Calculated properties

formula & space group & system & method & result \\
\hline
BeS & P42/mnm & at 600 K & r2SCAN & upper cut-off frequency enclosing 50% of the integrated spectral thermal conductivity κ(ω) for 100 nm grains 167 1/cm; upper cut-off frequency enclosing 90% of the integrated spectral thermal conductivity κ(ω) for 100 nm grains 275 1/cm \\
Zr₄O₅N₂ & No. 108 & p-type carriers & r²SCAN + SOC & absolute Seebeck coefficient S(T = 900 K) at doping level N = 1e+18 cm⁻³ 757 μV K⁻¹; absolute Seebeck coefficient S(T = 900 K) at doping level N = 1e+19 cm⁻³ 559 μV K⁻¹; absolute Seebeck coefficient S(T = 900 K) at doping level N = 1e+20 cm⁻³ 360 μV K⁻¹; absolute Seebeck coefficient S(T = 900 K) at doping level N = 1e+21 cm⁻³ 157 μV K⁻¹ \\
CaZn₂Ti₂O₇ & No. 44 & - & r2SCAN & frequency of the most intense Raman mode 714 1/cm; percentage of the total Raman spectral area in the strongest line 11; Raman scattering efficiency of the most intense mode 110 ×10⁻⁹ per cm per sr; Raman scattering efficiency integrated over the whole spectrum 960 ×10⁻⁹ per cm per sr; Tr(ε∞)/3 4.51 \\
NaAsS₂ & No. 14 & - & r2SCAN & average phonon frequency of the Na atoms 147 1/cm; average phonon frequency of the As atoms 164 1/cm; average phonon frequency of the S atoms 215 1/cm \\